Simulation summary

Ni₂Co₂Fe₃ [R3m, #160] / DFT-r2SCAN / mean atomic volume 11 Å3/atom
Ru2Ni2Cu3 [R3m] / HISS / N(E) within ~0.2 eV of EF 0.487 states/eV per atom
Ni₇RhYMg₃ [Cm, #8] / AM05 / N(E) within ~0.4 eV of EF 0.935 states/eV per atom
MoN [P3m1, #156], vanadium atom occupying a Mo lattice site, 1-in-18 replacement / DFT-r2SCAN / lattice constant a 2.856 Å / c lattice constant 2.828 Å / average distance from the impurity site to the 6 nearest atoms 2.129 Å / volume change per atom -0.835 %
K2CdGeO4 [I-4] / DFT-r2SCAN / electron effective mass m* 0.41 m0
Mn2Fe4Ga2C [P4/mmm], Pb substituting for Ga, 12.5% Pb / DFT-r2SCAN / lattice constant a 4.024 Å / c lattice constant 6.874 Å / average distance from the impurity site to the 12 nearest atoms 2.795 Å / volume change per atom 2.583 %
Mg₂CaS₃ [P3̄m1, #164] / PET-MAD-S 1.6 (machine-learned potential) / VRH shear modulus G 48.68 GPa / E_Hill 119.5 GPa / stiffness matrix element C11 134.8 GPa / stiffness matrix element C12 42.95 GPa / stiffness matrix element C13 40.62 GPa / stiffness matrix element C33 139.6 GPa
Al₂S₂ClBr [Cm, #8], N atom occupying a S lattice site (site 2 of 2), 1-in-12 replacement / HSE06+D3(BJ) / computed largest spacing between adjacent energy levels near the Fermi level 2.909 eV / computed gap between the highest occupied and lowest unoccupied levels 1.476 eV / total magnetization of the cell 1 Bohr magnetons / largest local spin magnetic moment μ_spin 0.542 Bohr magnetons
YScSb [P4/nmm] / DFT (LDA) (remark: doubtful: it includes the strain energy of another functional's geometry) / E_form -0.9 eV per atom
Y2ScIn2 [P4/mbm], (101) surface, 7.6 Å film / DFT (LDA) / N(E) within ~0.2 eV of EF 1.379 states/eV per atom
Cd₅SSe₄ [I4̄m2, #119], Ga atom occupying a Cd lattice site (site 2 of 3), 1-in-15 replacement / DFT-r2SCAN / computed largest spacing between adjacent energy levels near the Fermi level 0.986 eV / computed gap between the highest occupied and lowest unoccupied levels 0.000 eV
VPt2Se4Te2 [C2/m], neutral V-on-Te antisite, 27-atom cell, from the pure elements / optB88-vdW (remark: doubtful: it includes the strain energy of another functional's geometry) / ΔEf 1.1 eV